Computed values

We ran r2SCAN+rVV10 shifted to the HSE06 gap on tetragonal Ag2CdI4 (I-42m) and found that its direct-transition absorption onset at α = 1 × 10⁴ cm⁻¹ is 2.86 eV, its theoretical excess of the optical onset over the energy gap is 0.04 eV, its direct-transition absorption onset at α = 10 × 10⁴ cm⁻¹ is 3.95 eV, its direct-transition absorption coefficient α(589 nm) is 0.00 per μm and its ideal solar conversion efficiency of a 0.5 micron thick PV cell without phonon-assisted absorption is 6.1 %.